Calculations on tetragonal Sc3Pd12Cu in P4/mmm, #123 with r2SCAN meta-GGA yield a Re εr at 633 nm wavelength of 13 and an ε″(633 nm) of 21.
Calculations on LaRhGa in Pnma with r2SCAN meta-GGA yield a Re εr at 633 nm wavelength of 7.2 and an ε″(633 nm) of 21.
With r2SCAN meta-GGA, we obtain for SrNiSn3 in I4mm a Re εr at 633 nm wavelength of -2.4 and an ε″(633 nm) of 26.
With r2SCAN meta-GGA, we obtain for orthorhombic ScTi3Ru4 in Pmmm, #47 a Re εr at 633 nm wavelength of 17 and an ε″(633 nm) of 36.
Calculations on Nb4BBi2 in I4/m with r2SCAN meta-GGA yield a Re εr at 633 nm wavelength of 5.7 and an ε″(633 nm) of 29.
Calculations on cubic TaMnFeCo in F-43m, #216 with r2SCAN meta-GGA yield a Re εr at 633 nm wavelength of 10 and an ε″(633 nm) of 26.
Calculations on tetragonal BaPd2InSi in P4/nmm, #129 with r2SCAN meta-GGA yield a Re εr at 633 nm wavelength of -6.8 and an ε″(633 nm) of 13.
With r2SCAN meta-GGA, we obtain for tetragonal AuPb3 in I-42m, #121 a Re εr at 633 nm wavelength of -20 and an ε″(633 nm) of 28.
Calculations on tetragonal Y5PdCu4 in P4/mmm, #123 with r2SCAN meta-GGA yield a Re εr at 633 nm wavelength of -4.1 and an ε″(633 nm) of 5.8.
With r2SCAN meta-GGA, we obtain for Li3YBi2 in P-3m1 a Re εr at 633 nm wavelength of 11 and an ε″(633 nm) of 17.
With r2SCAN meta-GGA, we obtain for orthorhombic NbVIrPt in Pmmm, #47 a Re εr at 633 nm wavelength of 7.8 and an ε″(633 nm) of 31.
Calculations on Ta2WSeS5 in Cm with r2SCAN+rVV10 yield a Re εr at 633 nm wavelength of 8.6 and an ε″(633 nm) of 0.97.
Calculations on tetragonal SrCoRuSi2 in I-4m2, #119 with r2SCAN meta-GGA yield a Re εr at 633 nm wavelength of 3.8 and an ε″(633 nm) of 13.
With r2SCAN meta-GGA, we obtain for tetragonal Rh2TiIn in P4/mmm, #123 a Re εr at 633 nm wavelength of 14 and an ε″(633 nm) of 19.
Calculations on orthorhombic Y5Au2Si2 in Cmce, #64 with r2SCAN meta-GGA yield a Re εr at 633 nm wavelength of -0.67 and an ε″(633 nm) of 14.
Calculations on orthorhombic La2Rh3Ir2B4 in Fmmm, #69 with r2SCAN meta-GGA yield a Re εr at 633 nm wavelength of 5.1 and an ε″(633 nm) of 19.